Calculated properties

[hybrid DFT (HSE06)] ordered ZnSe0.25S0.75 [No. 215], chlorine in an interstitial position, ordered phase of the alloy: Cl–Zn nearest-neighbour bond length for charge -1 = 2.35 Å